DFT results

Q: What does r2SCAN on HSE06 geometries give for the (Li_Zn + Si_Ga) complex in InGaZnO₄ [P2/m] (Ga and Zn ordered in rows, charge +1, spin 1/2, about C1 symmetry, nucleus: O with 1 Ga at 1.92 Å, 1 Li at 2.02 Å and 1 Zn at 2.03 Å, with the most spin)?
A: The ¹⁷O CQ is -11.7 MHz and the Voronoi atomic spin population ρ is 0.750 electrons.